Computed values

[r2SCAN+rVV10] adsorbed Au cluster of size n = 4 on Cu(111), lowest-energy geometry found, no chemical reaction with the support (remark: this method missed its lab check; a larger cell may hold a lower, longer shape): Eb = [n E_adatom/slab − E_cluster/slab − (n − 1) E_slab]/n = 0.14 eV, binding energy of one atom to the rest of the adsorbed cluster, relative to an isolated adatom (positive if bound) = 0.17 eV, energy per atom relative to the bulk metal = 0.22 eV, mean adsorption energy per atom relative to free atoms (positive = exothermic) = 3.60 eV, dissociation energy into adsorbed 2-atom and 2-atom clusters = 0.42 eV
[DD-r2SCAN] InP, H at an interstitial site next to a B substitutional on In (H_i–B_In), minimum-energy configuration at every charge state: defect relaxation volume in charge state -1 at EF = E_VBM = -24.7 Å3, relaxation volume for q = -1, EF at the CBM = -38.8 Å3, strain derivative of the defect formation energy, dE_f/dε, for biaxial tension in the (001) plane, q = -1, EF at the VBM = 100 meV/%, strain sensitivity of the defect formation energy under [110] uniaxial tensile stress, signed minimum over orientations (q = -1, Fermi level at VBM) = 14 meV/%, formation energy change per unit tensile strain under [110] uniaxial stress, highest value over orientations, q = -1, EF at the valence band maximum = 85 meV/%
[ωB97M-V//ωB97X-D3(BJ)] gas-phase silylation reaction B(CH3)3 + SiH4 → CH3B(CH3)SiH3 + CH4: κ_Eckart (highest TS, 100 °C) = 2, κ_Eckart (highest TS, 200 °C) = 1.5, κ_Eckart (highest TS, 300 °C) = 1.3, κ_Eckart (highest TS, 400 °C) = 1.2
[r2SCAN-D4//ωB97X-D3(BJ)] gas-phase dissociative electron attachment e⁻ + GaMe2(dmae) → GaMe(dmae)⁻ + CH3, dmae: 2-dimethylaminoethoxo (remark: not checked against measurements): thermodynamic energy threshold E_thr at 0 K = 2.25 eV
[transition-state theory on r2SCAN-D4//PBE0-D3(BJ)] gas-phase reaction Hf(NMe2)3(OMe) → HfH(NMe2)3 + HCHO (remark: not checked against measurements; the saddle lies below the separated products): log10 of the first-order rate coefficient at the high-pressure limit, in s⁻¹, at 200 °C = -14.4, log10 of the first-order rate coefficient at the high-pressure limit, in s⁻¹, at 300 °C = -9.6, log10 of the first-order rate coefficient at the high-pressure limit, in s⁻¹, at 400 °C = -6.1
[r2SCAN+rVV10] β-phase Si3N4 (0001) surface with areal densities of 6.0 NH2/nm² and 6.0 NH/nm², band of the antisymmetric N-H stretch of hydrogen-bonded NH2 bonded to Si (one mode per cell) at the reacting site before the step N-MoF5* + NH3 → N-MoF4(NH2)* + HF (earlier: MoF6 binds at N-H and loses F as HF; one surface proton had also moved), lateral cell size 1.5 nm² (remark: such values missed their lab check in r2SCAN+rVV10; rough for a hydrogen-bonded group): Morse estimate of the anharmonic vibrational wave number = 3416 cm^-1
[r²SCAN] underdense amorphous InGaZnO4 of density 5.24 g/cm³, O atom (bonded to 1 In and 3 Zn; 3.96 Å from the defect) at interstitial H (charge -1; as H on metal; nearest metals In at 1.8 Å, In at 1.9 Å, Zn at 2.6 Å, Ga at 2.8 Å and In at 3.4 Å) (remark: not checked against measurements; a learned potential made the glass; usually not the lowest form at this charge; includes a lasting rearrangement of the glass; without the cell's charged background, about 0.2 eV higher per unit of positive charge; with the core hole its sign may differ): O 1s binding energy shift without final-state effects, relative to the O average in the defect-free film = 0.01 eV, O 1s binding energy shift without final-state effects, relative to the same atom in the absence of the defect = -0.32 eV
[r²SCAN] the coincidence interface of Ir(111) with Si-terminated 3C-SiC(111), matched at 4:3 surface cells, rotated by 30°, SiC strained by 1.9% and 1.9% (remark: not checked against measurements; an idealized interface): W_sep, cleavage plane in Ir behind its interfacial layer = 4.22 J m⁻²
[r2SCAN+rVV10] SiH3 adsorbed on monolayer MoS2 (freestanding), 0.72 intact molecules per nm² (remark: the gap nearly closes, so it's sensitive to the cell and method): Q_Bader(adsorbate), net = 0.77 e, ΔE_vac on adsorption = -0.60 eV, adsorbate magnetic moment, Hirshfeld spin analysis, magnitude = 0.01 μB
[r2SCAN+rVV10] fluorinated α-Al2O3(1-102), with 8.2 terminal F and 8.2 bridging F per nm², etch step *AlF3 + HCl(g) → *AlF3-Cl + H (on 1 O) (HCl splitting its H-Cl bond), periodic slab with a lateral area of 1.22 nm² (remark: the saddle covers only a later part of the step; the surface is metastable, as it has a lower form): difference in outward supercell dipole between the transition state and the starting surface (TS minus surface) = 0.71 e Å
[ωB97X-D3(BJ)] gaseous SeS⁻, doublet, anion of: selenium monosulfide: stockholder (Hirshfeld) charge on Se = -0.49 e, stockholder (Hirshfeld) charge on S = -0.51 e, Hirshfeld atomic spin population of selenium = 0.53, Hirshfeld atomic spin population of sulfur = 0.47
[scalar-relativistic CCSD(T)] cadmium–iridium neutral-atom pair in isolation, energies in the center-of-mass system, classical scattering by the repulsive branch of the lowest state identified (remark: not checked against measurements): σm at 100 eV = 5.51 Å², σm at 300 eV = 3.59 Å²